First-principles data

an N vacancy near the interface of pseudomorphic Al0.25Ga0.75N on GaN(0001), 0.9 Å into the GaN from interface 2, the N face, (000-1), of GaN against Al0.25Ga0.75N, at a site bonded to 1 Al + 3 Ga by HSE (remark: one site in one model; this method missed its lab check) → a_iso (69Ga, atom with the most spin, q = 0) 1410.2 MHz